Simulation summary

compound	space group	functional	remark	mixing energy relative to Se and S in the Pm-3m structure [meV per atom]
Se3S	Im-3m	PBEsol	doubtful: the cell and its end members may not have kept one structure	7.760